r2SCAN on r2SCAN+rVV10 geometries run on a-HfO2 functionalized with OH at 6.7 groups/nm², surface Hf atom (bonded to 6 O, and to N of the adsorbate; 3.2 Å below the adsorbate-free surface's top heavy atom) beside intact adsorbed BuNH2, coverage 0.84 per nm² (remark: one small patch, and a learned potential made the glass) finished: Bader charge of Hf (ground state) = 2.62 e, Bader charge of Hf (with the core hole, counting its charge) = 2.76 e